Calculated properties

Bi3Mg3Ga2 (space group Fmmm) / AM05 (remark: doubtful: it includes the strain energy of another functional's geometry) / formation enthalpy: -0.05 eV atom⁻¹